Calculated properties

Within DFT (PBEsol), Co substituting for Pd (12-fold site) in La3Pd5Si (C2/m) (1 in 20) is found to have a density of states within about 0.4 eV of the Fermi level of 0.571 states/eV per atom, a spin polarisation near the Fermi level of -2.84 %, a net spin moment of the cell of 0.326 μB and a largest spin moment on one atom of 0.388 μB.
A Cd atom occupying a Ga lattice site (site 1 of 3) in Ga4Zn3AuY2 (#21) (1/12 substitution) was studied in SOGGA11, where its density of states within about 0.4 eV of the Fermi level equals 0.323 states/eV per atom.
Within DFT (PBEsol), a (001) slab of PdCaAs2 (#63) (4.6 Å thick film) is found to have a density of states within about 0.2 eV of the Fermi level of 0.548 states/eV per atom.
The (11-20) surface of Ru5RhPt2 (P3m1) (5.4 Å film) was studied in DFT (r2SCAN), where its mean distance to the nearest neighbour equals 2.526 Å, its distance between the film's outermost nuclei equals 4.064 Å and its shortest distance between two atoms equals 2.430 Å.
Within rVV10, a Sb atom occupying a Si lattice site in silicon disulfide (SiS2) (#14) (1/12 substitution) is found to have a calculated widest gap near the Fermi level of 1.725 eV and a calculated gap between filled and empty levels of 0.281 eV.
Within SCAN+rVV10, a sheet of Mn2GeI6 (P-31m) (2 layers) (remark: not the ground state) is found to have a net moment of 1.11 μB per atom.
Within MVS, a (0001) slab of Al4Ir2Mn (#166) (20.1 Å thick film) is found to have a work function of 4.20 eV.
Within DFT (r2SCAN), La2SeSO2 (Cmc21) (remark: doubtful: it includes the strain energy of another functional's geometry) is found to have an energy of formation of -2.91 eV per atom.
A (0001) film of Fe2Co3 (about 10 Å thick ({111} on the underlying cubic axes), with Ni for the outermost Fe) was studied in PBEsol+SOC, where its net moment equals 1.28 μB per atom.
A neutral As monovacancy (next to 3 Ga and 1 In) in Ga2In5P5As2 (#8) (42 atoms per supercell) was studied in DFT (PBEsol) (remark: doubtful: it relaxed to a cell whose proportions differ from the given one's by over 8%), where its net spin moment of the cell equals 0.280 μB and its largest spin moment on one atom equals 0.027 μB.
Within hybrid DFT (HSE06), the (11-20) surface of PdNiIn3 (P-3m1) (4.4 Å film) (remark: doubtful) is found to have a density of states within about 0.2 eV of the Fermi level of 0.377 states/eV per atom.
Within GW (G₀W₀@r2SCAN), a Mn atom occupying a Ni lattice site in hexagonal perovskite barium nickelate (1/12 substitution) is found to have a calculated widest gap near the Fermi level of 3.096 eV and a calculated gap between filled and empty levels of 3.096 eV.